First-principles data

| compound | space group | system | method | remark | result |
|---|---|---|---|---|---|
| PbPdS₄ | C2/m | on the lattice of PdSnS4 | HSE06+D3(BJ) | - | computed band-gap energy 0.7 eV |
| K₂CsOCl | P4/mbm | - | DSH | - | computed direct gap Eg,dir 3.972 eV |
| KRbS₅ | Cm | at 1.5 GPa | HSE06 | - | computed band-gap energy 2.5 eV |
| AlPbCsCl₆ | P312 | - | LDA | - | average volume per atom 32 Å³ per atom |
| SrCu2GeSi | I4mm | - | r2SCAN+D3(BJ) | - | DOS within ~0.2 eV of EF 0.306 states/eV per atom |
| CdCaBaP₂ | Cmc2₁ | - | PBEsol | doubtful | average high-frequency dielectric constant 10.20; lattice thermal conductivity at 300 K, averaged over x, y and z 2.706 W/m-K; isotropic average of the lattice thermal conductivity tensor at 300 K in the absence of isotopic disorder 2.727 W/m-K; isotropically averaged refractive index n(λ → ∞) 3.194 |
| Cu₂PdCoN | P4/mmm | - | SCAN+rVV10 | - | net magnetic moment μ 0.3 μB/atom |
| SnPb2O4 | P1 | - | PBE0 | - | computed band-gap energy 3.6 eV |
| Sr2FeAuP2 | P-6m2 | - | HISS | not the ground state; doubtful: the run may have ended in a false, metastable or unconverged electronic or spin state | lowest ω_opt(Γ) (< 0 if imaginary) -286.6 cm-1 |
| InB₃P₃Sb | R3m | - | SOGGA | - | formation enthalpy 0.2 eV atom⁻¹ |
| NbLaCaBaO₆ | Cm | - | r²SCAN | - | average high-frequency dielectric constant 4.425; isotropically averaged refractive index n(λ → ∞) 2.103 |
| Ta2NbSi6 | C222 | - | r²SCAN | - | average volume per atom 14 Å³ per atom |
| Ti₂BaNaO₆ | P4/mmm | - | HSE06 | - | lowest ω_opt(Γ) (< 0 if imaginary) -143.5 cm-1 |
| GaInBP₃ | P3m1 | -0.5% biaxial strain in the (0001) plane | r²SCAN | - | strain-induced change in total energy 0.593 meV per atom; mean in-plane stress (negative in compression) -0.918 GPa |
| calcium magnesium nitride | P3̄m1 | - | PBEsol on HSE06 bands+SOC | - | orientation-averaged electron mobility at 300 K 346.4 cm² V⁻¹ s⁻¹; basal-plane electron mobility at 300 K 313.8 cm² V⁻¹ s⁻¹; electron mobility parallel to c at 300 K 411.7 cm² V⁻¹ s⁻¹; μn (∥ stress, 300 K) 411.7 cm² V⁻¹ s⁻¹; mean electron mobility transverse to the applied stress at 300 K 313.8 cm² V⁻¹ s⁻¹ |
| Ga4AlBN6 | R3 | - | mBEEF | - | reciprocal of the direction-averaged inverse hole effective mass 0.774 mₑ |
| NbHfZr₂Se₈ | C2/m | +1% biaxial strain in the (100) plane | r2SCAN+rVV10 | without LO-TO splitting | highest phonon wavenumber at q = 0 (without LO–TO splitting) 260 cm-1 |
| Mo₅Ti₂Ta | I4/mmm | - | rMS-RPBEl | - | average volume per atom 16 Å³ per atom |
| Rh₅Ni | P6̄m2 | - | PBEsol+SOC | doubtful | net magnetic moment μ 0.2 μB/atom |
| Hf3NbSn2 | Amm2 | - | TM | - | formation enthalpy -0.4 eV atom⁻¹ |
| Zr₄Ti₂B₃C | C2 | - | r²SCAN | - | lowest ω_opt(Γ) (< 0 if imaginary) 156.5 cm-1 |
| yttrium dialuminide | P6/mmm | -1% biaxial strain in the (0001) plane | r²SCAN | - | DOS within ~0.2 eV of EF 0.383 states/eV per atom; average electron speed at the Fermi level 6.455 10⁵ m/s; mean in-plane stress (negative in compression) -1.799 GPa |
| In4AsP3 | Cm | - | PBEsol | - | formation enthalpy -0.2 eV atom⁻¹ |
| InCu₂Rh | I4̄m2 | - | HSE06 | - | average volume per atom 14 Å³ per atom |
| RuFe₂V₅ | Cmmm | - | PET-OMat-S (machine-learned potential) | - | arithmetic mean of the Voigt and Reuss shear moduli 91.84 GPa; VRH Young's modulus 239.3 GPa; highest Gamma-point phonon wavenumber of the calculated cell 312.1 cm-1; excess enthalpy over a mechanical mixture of Cmmm V₅Ru₃ and Cmmm V₅Fe₃ 9.452 meV per atom; Voigt-Reuss-Hill Poisson ratio ν_VRH 0.303; polycrystalline longitudinal sound velocity 6.502 km/s |
| Pb₃SnS₃Se | Pmmm | - | r²SCAN | - | average volume per atom 27 Å³ per atom |
| Mo4Se7S | Cm | - | rVV10 | - | formation enthalpy -0.5 eV atom⁻¹ |
| Ru₂HfAs₂ | I4/mmm | - | HSE06 | - | computed band-gap energy 0.0 eV |
| WMoO6 | R3m | at 4 GPa | N12 | - | computed direct gap Eg,dir 1.908 eV |
| Ga₆N₂P₃As | P3m1 | +1% biaxial strain in the (0001) plane | MACE-MPA-0 (machine-learned potential) | - | lowest ω_opt(Γ) (< 0 if imaginary) 40.73 cm-1 |
| Ga₂In₃As₄Sb | R3m | - | PET-OMAD-S (machine-learned potential) | without LO-TO splitting | highest phonon wavenumber at q = 0 (without LO–TO splitting) 248 cm-1 |
| YGeNO₂ | Imma | - | mBJ | - | conduction-band effective mass 0.73 mₑ |